Relaxed structures from a DFT study of In on B's site at the P core of the 30° Shockley partial in BP (F-43m)

They can include metastable forms and reference structures, such as a clean host or a free molecule. Learned potentials proposed many of the starting structures, and made any amorphous part.

The defect in the dipole's cell (B287InP288, charge +2), relaxed in r2SCAN:
576
Lattice="17.1489 -15.7539 0.7958 16.2748 15.7539 -0.6512 0 0 12.8304" pbc="T T T"
P 10.037 7.59 -0.246
B 11.896 8.22 -0.155
B 22.996 8.186 -0.198
P 13.772 4.909 -0.101
P 19.337 4.91 -0.083
B 15.626 5.56 -0.081
B 21.175 5.57 -0.126
P 15.607 7.527 -0.096
P 21.156 7.524 -0.137
B 17.46 8.174 -0.093
P 17.463 10.137 -0.072
P 11.904 10.186 -0.137
B 13.773 10.818 -0.08
B 19.312 10.783 -0.09
P 17.551 2.289 -0.011
B 13.83 2.941 -0.043
B 19.383 2.949 -0.037
P 19.332 12.743 -0.036
P 13.817 12.782 -0.015
B 15.686 13.433 0.006
P 15.797 -0.334 0.09
B 12.136 0.305 0.083
B 17.626 0.324 0.07
B 10.373 -2.358 0.243
B 21.471 -2.277 0.215
P 10.344 -0.386 0.153
P 23.415 -5.536 0.36
B 8.579 -5.029 0.378
B 25.288 -4.859 0.45
P 8.579 -3.116 0.373
P 25.292 -2.857 0.407
P 6.719 -5.633 0.467
B 4.894 -2.375 0.578
B 27.208 -2.251 0.726
P 4.931 -0.394 0.713
B 3.158 0.327 0.789
P 32.96 -0.335 0.922
B 31.143 0.336 0.969
P 3.302 2.312 0.984
B 5.176 2.941 1.032
P 27.364 -0.284 1.09
P 5.293 4.928 1.088
B 27.599 3.021 1.229
P 27.62 4.963 1.26
B 7.164 5.63 1.28
B 9.07 8.227 1.328
P 25.769 2.393 1.412
P 10.969 4.906 1.433
B 23.937 5.606 1.374
P 23.924 7.545 1.38
B 22.146 2.966 1.505
P 16.563 4.908 1.532
P 22.107 4.925 1.465
B 12.83 5.564 1.485
B 18.408 5.56 1.521
P 12.818 7.541 1.465
P 18.386 7.521 1.508
B 14.679 8.184 1.504
B 20.232 8.171 1.479
P 20.23 10.125 1.496
P 14.689 10.154 1.526
B 16.548 10.8 1.541
P 7.679 -0.543 1.601
B 20.409 0.334 1.645
P 14.776 2.286 1.589
P 20.321 2.297 1.566
B 11.095 2.923 1.554
B 16.615 2.943 1.582
P 16.586 12.766 1.601
B 18.44 13.42 1.593
B 16.811 -12.771 1.745
P 13.035 -0.349 1.721
P 18.579 -0.329 1.676
P 24.076 -0.275 1.668
B 14.864 0.32 1.687
P 9.346 2.11 1.709
P 14.96 -13.433 1.756
P 16.863 -10.806 1.807
B 18.722 -10.153 1.822
P 18.743 -8.184 1.848
B 15.037 -7.533 1.845
P 15.023 -5.572 1.835
B 16.868 -4.915 1.825
P 16.826 -2.951 1.779
B 13.118 -2.313 1.794
B 18.669 -2.293 1.776
B 9.437 0.195 1.79
B 13.186 -10.144 1.854
P 13.192 -8.189 1.874
B 20.605 -7.531 1.889
P 20.601 -5.559 1.872
B 11.324 -4.948 1.889
B 22.46 -4.893 1.933
P 11.294 -2.991 1.854
P 22.43 -2.923 1.865
B 24.283 -2.231 1.924
B 9.5 -7.567 1.968
P 9.491 -5.625 1.975
B 7.648 -2.441 1.964
B 25.762 0.535 1.99
P 24.332 -8.158 2.057
P 26.232 -5.538 2.098
B 5.8 -4.991 2.095
P 5.81 -3.049 2.13
B 28.116 -4.915 2.251
P 28.154 -2.943 2.321
B 6.023 0.287 2.27
B 30.053 -2.311 2.39
P 2.254 -0.346 2.373
B 0.437 0.332 2.419
P 30.239 -0.333 2.557
B 28.459 0.338 2.639
P 6.21 2.25 2.615
P 28.51 2.331 2.781
P 8.143 4.873 2.904
B 26.7 5.613 2.883
B 8.161 2.852 3.02
B 24.842 3.112 2.979
P 24.842 5.012 2.973
B 10.011 5.554 2.999
P 10.006 7.546 2.963
B 23.003 8.176 3.011
P 23.059 2.333 3.114
P 13.777 4.909 3.112
P 19.342 4.909 3.124
B 15.629 5.562 3.128
B 21.181 5.568 3.081
P 15.61 7.529 3.112
P 21.159 7.523 3.071
B 11.877 8.193 3.054
B 17.463 8.178 3.115
P 17.469 10.143 3.135
P 11.89 10.172 3.073
B 13.763 10.809 3.131
B 19.322 10.791 3.116
B 23.093 0.355 3.22
P 12.025 2.275 3.182
P 17.557 2.29 3.196
B 13.854 2.94 3.188
B 19.391 2.947 3.169
P 13.807 12.777 3.199
P 19.355 12.756 3.167
B 15.676 13.43 3.22
P 17.7 -13.436 3.349
P 15.814 -0.334 3.295
P 21.306 -0.315 3.283
B 12.089 0.302 3.322
B 17.645 0.324 3.274
B 14.067 -12.764 3.384
B 19.556 -12.774 3.377
P 14.101 -10.802 3.44
P 19.64 -10.807 3.429
B 15.948 -10.149 3.42
P 15.962 -8.185 3.444
B 17.813 -7.531 3.448
P 17.803 -5.566 3.437
B 14.094 -4.924 3.44
P 14.055 -2.963 3.399
P 19.614 -2.946 3.404
B 15.889 -2.299 3.373
B 21.459 -2.276 3.426
P 10.267 -0.432 3.421
B 21.519 -10.164 3.484
P 10.428 -8.203 3.549
P 21.541 -8.182 3.509
B 12.269 -7.543 3.489
P 12.257 -5.59 3.482
B 19.655 -4.912 3.458
B 10.369 -2.367 3.479
B 23.403 -7.501 3.617
P 23.414 -5.527 3.577
B 8.555 -4.968 3.592
P 8.542 -3.008 3.592
P 25.305 -2.868 3.61
P 6.718 -5.631 3.677
B 25.293 -4.862 3.657
B 4.936 -2.355 3.775
B 27.232 -2.263 3.917
P 5.074 -0.375 3.882
B 25.796 0.53 3.878
B 3.241 0.321 3.96
P 27.475 -0.298 4.191
P 32.935 -0.337 4.152
B 31.114 0.335 4.204
P 3.365 2.304 4.152
B 5.265 2.943 4.217
P 5.308 4.919 4.296
B 27.611 3.026 4.406
P 25.791 2.387 4.48
P 27.624 4.965 4.459
B 7.19 5.552 4.458
B 9.067 8.217 4.534
P 10.961 4.897 4.638
B 23.937 5.605 4.607
P 23.925 7.544 4.604
P 9.121 2.229 4.694
B 11.003 2.92 4.714
B 22.143 2.968 4.723
P 16.566 4.908 4.74
P 22.106 4.926 4.682
B 12.826 5.558 4.694
B 18.41 5.561 4.727
P 12.813 7.532 4.672
P 18.387 7.521 4.715
B 14.677 8.18 4.711
B 20.232 8.17 4.686
P 14.689 10.149 4.732
P 20.228 10.124 4.704
B 16.55 10.799 4.747
P 24.181 -0.269 4.766
P 14.792 2.287 4.801
P 20.32 2.298 4.782
B 16.626 2.944 4.793
P 16.592 12.765 4.803
B 18.449 13.422 4.792
P 13.058 -0.349 4.915
P 18.57 -0.329 4.9
B 14.88 0.32 4.886
B 20.393 0.334 4.875
P 14.949 -13.434 4.974
B 16.8 -12.771 4.962
P 16.86 -10.805 5.017
B 18.721 -10.149 5.032
P 15.023 -5.572 5.044
B 16.867 -4.915 5.033
P 16.825 -2.952 4.989
B 13.124 -2.315 4.999
B 18.667 -2.294 4.987
B 9.283 0.267 5
B 13.188 -10.142 5.058
P 13.194 -8.189 5.081
P 18.742 -8.181 5.057
B 15.037 -7.532 5.052
B 20.605 -7.529 5.097
P 20.603 -5.555 5.08
B 11.329 -4.957 5.096
B 22.463 -4.882 5.142
P 11.304 -3.005 5.063
P 22.44 -2.911 5.071
B 24.306 -2.222 5.115
P 24.351 -8.203 5.236
B 9.5 -7.57 5.166
P 9.494 -5.629 5.164
P 26.228 -5.544 5.306
B 5.794 -4.99 5.305
B 7.624 -2.436 5.263
P 5.796 -3.049 5.351
B 28.108 -4.915 5.463
P 28.142 -2.938 5.537
B 5.911 0.311 5.547
B 30.035 -2.308 5.604
P 2.289 -0.344 5.553
B 0.47 0.332 5.604
P 7.613 -0.543 5.668
P 30.152 -0.325 5.792
P 6.185 2.271 5.842
B 28.307 0.359 5.877
P 28.461 2.336 5.993
P 8.127 4.876 6.115
B 26.706 5.602 6.09
B 8.122 2.876 6.171
B 24.904 2.96 6.179
P 24.873 4.932 6.177
B 10.004 5.55 6.204
P 10.003 7.541 6.168
B 22.997 8.184 6.217
P 23.085 2.313 6.316
P 13.775 4.91 6.315
P 19.34 4.911 6.332
B 15.628 5.561 6.334
B 21.176 5.57 6.289
P 15.608 7.527 6.319
P 21.157 7.524 6.278
B 11.876 8.189 6.26
B 17.461 8.176 6.322
P 17.465 10.14 6.343
P 11.891 10.166 6.277
B 13.765 10.806 6.334
B 19.315 10.788 6.324
B 23.227 0.359 6.401
P 11.982 2.276 6.354
P 17.561 2.289 6.405
B 13.831 2.943 6.374
B 19.39 2.949 6.378
P 13.812 12.775 6.4
P 19.338 12.751 6.376
B 15.682 13.429 6.42
P 17.725 -13.437 6.54
P 15.802 -0.336 6.507
P 21.377 -0.314 6.471
B 12.133 0.309 6.499
B 17.63 0.324 6.486
B 14.038 -12.77 6.593
B 19.597 -12.778 6.558
P 14.091 -10.805 6.648
P 19.649 -10.81 6.63
B 15.941 -10.15 6.628
P 17.803 -5.564 6.644
B 14.091 -4.926 6.648
P 14.054 -2.964 6.608
P 19.619 -2.942 6.61
B 15.887 -2.301 6.582
B 21.469 -2.273 6.63
P 10.339 -0.378 6.57
B 21.524 -10.168 6.689
P 15.959 -8.185 6.652
P 21.544 -8.188 6.713
B 12.268 -7.549 6.697
B 17.811 -7.529 6.655
P 12.255 -5.597 6.69
B 19.657 -4.908 6.664
B 10.373 -2.357 6.663
P 10.424 -8.203 6.757
B 23.414 -7.533 6.806
P 23.417 -5.541 6.775
B 8.58 -5.032 6.794
P 8.581 -3.121 6.791
P 25.292 -2.859 6.823
P 6.72 -5.635 6.881
B 25.288 -4.861 6.865
B 4.902 -2.353 6.983
B 27.207 -2.253 7.141
P 4.951 -0.357 7.113
B 3.167 0.331 7.195
P 32.957 -0.338 7.333
B 31.141 0.335 7.381
P 3.348 2.31 7.364
B 5.253 2.95 7.435
P 27.363 -0.285 7.505
P 5.3 4.924 7.512
B 27.597 3.021 7.645
P 27.619 4.963 7.676
B 7.183 5.559 7.669
B 9.067 8.216 7.738
P 9.14 2.241 7.82
P 25.768 2.393 7.828
P 10.965 4.903 7.84
B 23.938 5.605 7.789
P 23.925 7.545 7.795
B 11.01 2.93 7.909
B 22.147 2.966 7.922
P 16.565 4.907 7.946
P 22.108 4.925 7.881
B 12.827 5.562 7.899
B 18.409 5.56 7.935
P 12.813 7.535 7.879
P 18.387 7.521 7.922
B 14.676 8.181 7.918
B 20.232 8.171 7.893
P 20.23 10.125 7.909
P 14.687 10.151 7.94
P 7.67 -0.548 8.014
P 14.787 2.286 7.993
P 20.323 2.298 7.983
B 16.623 2.943 7.992
B 16.547 10.799 7.955
P 16.585 12.765 8.014
B 18.439 13.42 8.003
B 16.802 -12.771 8.15
P 13.035 -0.348 8.132
P 18.581 -0.329 8.092
P 24.076 -0.275 8.083
B 9.384 0.281 8.133
B 14.866 0.32 8.1
B 20.41 0.335 8.061
P 14.955 -13.434 8.166
P 16.861 -10.805 8.219
B 18.721 -10.15 8.232
B 16.868 -4.915 8.24
P 16.827 -2.951 8.195
B 13.12 -2.314 8.207
B 18.67 -2.293 8.192
B 13.186 -10.144 8.27
P 13.193 -8.191 8.29
P 18.742 -8.182 8.26
B 15.036 -7.533 8.26
B 20.603 -7.53 8.299
P 15.024 -5.572 8.251
P 20.6 -5.558 8.285
B 11.327 -4.955 8.3
B 22.458 -4.888 8.341
P 11.299 -3 8.261
P 22.429 -2.92 8.277
B 24.282 -2.229 8.338
P 24.348 -8.2 8.442
B 9.5 -7.569 8.384
P 9.493 -5.627 8.39
B 7.648 -2.444 8.381
B 25.761 0.535 8.406
P 26.231 -5.546 8.51
B 5.799 -4.99 8.505
P 5.808 -3.048 8.536
B 28.113 -4.92 8.665
P 28.153 -2.947 8.735
B 6.015 0.285 8.691
B 30.052 -2.313 8.804
P 2.25 -0.347 8.776
B 0.435 0.332 8.824
P 30.239 -0.335 8.971
P 6.195 2.251 9.031
B 28.459 0.338 9.054
P 28.51 2.331 9.195
B 8.129 2.869 9.309
P 8.131 4.881 9.315
B 26.701 5.613 9.299
B 24.842 3.112 9.395
P 24.842 5.012 9.389
B 10.006 5.554 9.407
P 10.004 7.546 9.375
B 23.003 8.177 9.425
P 12.014 2.279 9.545
P 23.059 2.333 9.531
P 13.776 4.909 9.52
P 19.342 4.909 9.539
B 15.627 5.561 9.541
B 21.181 5.568 9.496
P 15.609 7.527 9.525
P 21.159 7.523 9.486
B 11.876 8.193 9.468
B 17.461 8.176 9.529
P 17.467 10.139 9.549
P 11.89 10.172 9.487
B 13.763 10.809 9.545
B 19.317 10.786 9.53
B 23.094 0.355 9.635
P 17.557 2.289 9.61
B 13.848 2.939 9.566
B 19.391 2.947 9.585
P 19.347 12.747 9.578
P 13.807 12.778 9.613
B 15.677 13.43 9.633
P 17.696 -13.436 9.739
B 19.548 -12.771 9.748
P 15.813 -0.334 9.709
P 21.306 -0.315 9.699
B 12.078 0.308 9.723
B 17.645 0.325 9.689
B 14.067 -12.764 9.797
P 19.636 -10.805 9.835
B 15.947 -10.149 9.834
P 14.055 -2.962 9.813
P 19.614 -2.946 9.819
B 15.889 -2.299 9.788
B 21.459 -2.276 9.84
P 10.25 -0.417 9.781
P 14.101 -10.802 9.855
B 21.513 -10.157 9.894
P 15.961 -8.185 9.859
P 21.538 -8.178 9.917
B 12.269 -7.543 9.904
B 17.813 -7.531 9.862
P 12.257 -5.59 9.896
P 17.803 -5.566 9.852
B 14.094 -4.924 9.855
B 19.655 -4.911 9.872
B 10.367 -2.362 9.859
P 10.428 -8.203 9.965
B 23.403 -7.502 9.998
P 23.414 -5.527 9.972
B 8.555 -4.967 10.007
P 8.543 -3.006 10.004
P 25.305 -2.868 10.022
P 6.717 -5.629 10.09
B 25.292 -4.861 10.066
B 4.923 -2.376 10.179
B 27.232 -2.263 10.331
P 5.039 -0.412 10.277
B 25.797 0.53 10.294
B 3.221 0.318 10.364
P 3.305 2.309 10.523
P 27.476 -0.298 10.606
P 32.936 -0.336 10.564
B 31.115 0.335 10.617
B 5.162 2.95 10.569
P 5.291 4.93 10.708
P 9.281 2.135 10.819
B 27.614 3.026 10.822
B 7.165 5.629 10.835
P 25.792 2.387 10.896
P 27.625 4.965 10.875
B 9.069 8.231 10.942
P 10.962 4.908 11.046
B 23.936 5.607 11.023
P 23.924 7.546 11.019
B 11.056 2.926 11.091
B 22.141 2.968 11.14
P 22.105 4.926 11.097
B 12.827 5.562 11.105
B 18.408 5.56 11.142
P 12.817 7.539 11.086
P 18.385 7.52 11.129
B 14.679 8.182 11.124
B 20.23 8.169 11.101
P 20.226 10.123 11.119
P 14.691 10.152 11.147
P 24.181 -0.269 11.181
P 14.778 2.286 11.203
P 20.318 2.297 11.198
B 16.617 2.943 11.202
P 16.563 4.907 11.153
B 16.551 10.799 11.162
P 16.592 12.766 11.219
B 18.449 13.42 11.207
P 13.05 -0.347 11.321
P 18.569 -0.329 11.316
B 14.873 0.32 11.296
B 20.392 0.333 11.291
P 14.954 -13.434 11.385
B 16.806 -12.771 11.368
P 16.86 -10.805 11.43
B 18.72 -10.15 11.444
B 16.867 -4.915 11.449
P 16.824 -2.951 11.404
B 13.121 -2.312 11.409
B 18.666 -2.294 11.402
B 9.301 0.235 11.373
B 13.189 -10.141 11.474
P 13.194 -8.187 11.497
P 18.743 -8.182 11.47
B 15.037 -7.532 11.468
B 20.605 -7.527 11.509
P 15.023 -5.571 11.459
P 20.603 -5.555 11.494
B 11.326 -4.95 11.505
B 22.465 -4.888 11.55
P 11.299 -2.993 11.463
P 22.441 -2.914 11.483
B 24.307 -2.223 11.529
P 24.333 -8.157 11.62
B 9.5 -7.568 11.581
P 9.493 -5.627 11.579
P 26.23 -5.535 11.718
B 5.793 -4.991 11.719
B 7.623 -2.428 11.677
P 5.794 -3.051 11.764
B 28.111 -4.909 11.877
B 5.829 0.228 11.944
P 28.144 -2.934 11.951
B 30.038 -2.305 12.02
P 2.284 -0.345 11.968
B 0.466 0.333 12.02
P 7.6 -0.526 12.072
P 30.155 -0.322 12.207
P 5.837 2.157 12.176
B 28.31 0.36 12.292
P 28.465 2.337 12.408
P 8.129 5.196 12.506
B 26.706 5.603 12.505
B 24.904 2.961 12.594
P 24.874 4.932 12.592
B 10.042 5.624 12.614
P 23.084 2.313 12.731
In 8.053 2.837 12.685
B 23.227 0.358 12.816
P 11.987 2.27 12.772
P 21.378 -0.316 12.886
P 17.719 -13.437 12.956
B 14.045 -12.77 13.009
B 19.584 -12.778 12.973
P 19.643 -10.809 13.045
B 15.944 -10.152 13.044
P 14.049 -2.961 13.022
P 19.619 -2.943 13.025
B 15.884 -2.299 12.996
P 14.093 -10.805 13.064
B 21.514 -10.161 13.102
P 15.96 -8.186 13.067
P 21.54 -8.183 13.127
B 12.266 -7.544 13.112
B 17.813 -7.531 13.071
P 12.251 -5.589 13.105
P 17.804 -5.565 13.06
B 14.09 -4.924 13.063
B 19.658 -4.909 13.08
P 10.423 -8.202 13.172
B 23.408 -7.521 13.221
